Computed values

perovskite VSmO3 / r2SCAN+U / average Sm vibrational frequency ωav: 134 cm⁻¹ / average V vibrational frequency ωav: 310 cm⁻¹ / average O vibrational frequency ωav: 420 cm⁻¹
4H-MnBaO3 / r2SCAN+U / average Ba vibrational frequency ωav: 112 cm⁻¹ / average Mn vibrational frequency ωav: 325 cm⁻¹ / average O vibrational frequency ωav: 413 cm⁻¹
Au2SrTe2 (P-3m1) / r2SCAN+rVV10 / average Sr vibrational frequency ωav: 104 cm⁻¹ / average Au vibrational frequency ωav: 63 cm⁻¹ / average Te vibrational frequency ωav: 104 cm⁻¹
C10H6CaN4O4 (I41/amd) / r2SCAN+rVV10 / average Ca vibrational frequency ωav: 220 cm⁻¹ / average C vibrational frequency ωav: 889 cm⁻¹ / average O vibrational frequency ωav: 490 cm⁻¹ / average N vibrational frequency ωav: 715 cm⁻¹ / average H vibrational frequency ωav: 1662 cm⁻¹
GaInZnTe2Se2 (P1) / r2SCAN+rVV10 / average Zn vibrational frequency ωav: 140 cm⁻¹ / average In vibrational frequency ωav: 122 cm⁻¹ / average Ga vibrational frequency ωav: 168 cm⁻¹ / average Te vibrational frequency ωav: 110 cm⁻¹ / average Se vibrational frequency ωav: 146 cm⁻¹
SrAgSe2O6 (C2/c) / r²SCAN / average Ag vibrational frequency ωav: 141 cm⁻¹ / average Sr vibrational frequency ωav: 122 cm⁻¹ / average Se vibrational frequency ωav: 246 cm⁻¹ / average O vibrational frequency ωav: 410 cm⁻¹
Ca9O2F14 (P-3) / r²SCAN / average Ca vibrational frequency ωav: 232 cm⁻¹ / average O vibrational frequency ωav: 439 cm⁻¹ / average F vibrational frequency ωav: 254 cm⁻¹
Sr7Ru4O19 (C2/m) / r²SCAN / average phonon frequency: 306 cm⁻¹ / Debye characteristic temperature from the first moment of the phonon spectrum: 587 K / largest phonon DOS gap: 67 cm⁻¹ / zero-point vibrational energy (ZPVE): 56.9 meV atom⁻¹ / specific heat capacity at constant volume cV (T = 298 K): 0.459 J g⁻¹ K⁻¹